AlB$_7$N$_8$ (P3m1), (0001) in-plane biaxial strain of -0.5% by DFT-r2SCAN (remark: without LO-TO splitting) -> top zone-centre optical mode 1282 cm-1